Compound; Symmetry; Case; Method; V/N [Å³/atom]
hexagonal Ga₂CuInO₄; #187; +1.6% (101̄0) biaxial strain; PBE+U; 13